Computed values

| compound | space group | theory | result |
|---|---|---|---|
| RhSBr | C2/m | HSE | calculated E_g (direct) 1.87 eV; calculated fundamental gap including spin–orbit effects 1.81 eV |
| YMn2PaO8 | C2 | HSE | calculated E_g (direct) 2.99 eV; calculated fundamental gap including spin–orbit effects 2.83 eV |
| monazite-type calcium selenate | - | HSE | calculated E_g (direct) 5.85 eV; calculated fundamental gap including spin–orbit effects 5.85 eV |
| LiAg3O2 | Ibam | HSE | calculated E_g (direct) 1.84 eV; calculated fundamental gap including spin–orbit effects 1.83 eV |
| Rb2MgU2S6 | C2/m | HSE | calculated E_g (direct) 2.31 eV |
| Rb2MgSnF6 | Fm-3m | HSE | calculated E_g (direct) 5.60 eV; calculated fundamental gap including spin–orbit effects 5.39 eV; calculated direct gap E_g,dir with spin-orbit coupling included 5.54 eV |
| Rb2Mg5As4 | Cmcm | r2SCAN+rVV10 | calculated E_g (direct) 1.98 eV |
| WMo3Te2Se6 | P-6m2 | HSE | calculated E_g (direct) 0.89 eV; calculated fundamental gap including spin–orbit effects 0.58 eV; calculated direct gap E_g,dir with spin-orbit coupling included 0.58 eV |
| BaCaS2 | R-3m | HSE | calculated E_g (direct) 3.52 eV; calculated fundamental gap including spin–orbit effects 3.01 eV |
| Cd2Sn2Sb3As | C2 | GW (G0W0@HSE06) | calculated E_g (direct) 0.12 eV; quasiparticle weight at the valence band maximum 0.75; quasiparticle weight at the conduction band minimum 0.76 |
| Zn2GeTe4 | I-42m | HSE | calculated E_g (direct) 1.62 eV; calculated fundamental gap including spin–orbit effects 0.86 eV; calculated direct gap E_g,dir with spin-orbit coupling included 1.32 eV |
| Na2NpTiS4 | P2/m | HSE | calculated E_g (direct) 1.03 eV |